According to r2SCAN molecular dynamics, the recoil ejection of GeF from the surface of clean Ge(100)-p(2×2) buckled-dimer surface after addition of 1.6 F atoms per nm² (5.713 eV of recoil energy imparted along the outward normal to the entire GeF moiety, attached via 3 Ge–Ge bonds with its Ge lying 1.68 Å beneath the topmost atom, 1.28 nm² simulation cell, 0 K, single run) has a height gain of the GeF after 15.78 fs of 0.53 Å, a height gain of the GeF after 33.19 fs of 1.05 Å, a height gain of the GeF after 52.72 fs of 1.52 Å, a height gain of the GeF after 75.6 fs of 2.01 Å, a height gain of the GeF after 105.02 fs of 2.55 Å and a height gain of the GeF after 134.44 fs of 3.00 Å.
According to ωB97M-V/SMD//B3LYP-D4, the first transition state in the aqueous cleavage of the Si-Si bond of SiH(SiH3)(OH)-SiH3 (a cluster model of silicon) by OH⁻ with N(CH3)4⁺ (3 further explicit waters, etchant at 1 mol/L, its parts already together, associative path; at this point: Si-O forms and H transfer) has a Wiberg index of the scissile Si–Si bond to the leaving group of 0.96, an intrinsic atomic orbital (IAO) charge on the Si center of 0.68 e, a leaving-silicon IAO charge of 0.34 e and a Wiberg index of the developing Si···O bond of 0.10.
According to r2SCAN ΔSCF, an O atom (neighbours Ga at 1.87 Å (which has 5 O), In at 2.09 Å (5 O), In at 2.12 Å (5 O); 2.28 Å from the defect) at an O vacancy (charge +2; the missing O was bonded to 2 In and 2 Ga; nearest metals Ga at 2.0 Å, Ga at 2.1 Å, In at 2.4 Å, In at 2.5 Å and Ga at 3.2 Å) in amorphous In-Ga mixed oxide with a molar In-to-Ga ratio of 1:1 (remark: not checked against measurements; a learned potential made the glass; without the cell's charged background, about 0.2 eV higher per unit of positive charge) has an O 1s XPS binding energy shift vs. the mean over O atoms in the defect-free film of -0.16 eV.
According to harmonic transition-state theory on r2SCAN+rVV10//rev-vdW-DF2, Ta(CH$_3$O)$_2$(NH$_2$)* dissociation to Ta(CH$_3$O)$_2$(NH)* + H* over ε-TaN(10$\bar{1}$1) with N termination (remark: the same calculation in rev-vdW-DF2 missed its lab check on barriers; the barrier may be too low, as DFT didn't follow the whole path) has a log10 of the forward rate constant in s⁻¹ at 200 °C of 8.6, a log10 of the forward rate constant in s⁻¹ at 300 °C of 9.5, a log10 of the forward rate constant in s⁻¹ at 400 °C of 10.2 and a 300 °C reverse rate constant per site at unit coverages, log10(k/s⁻¹) of -5.6.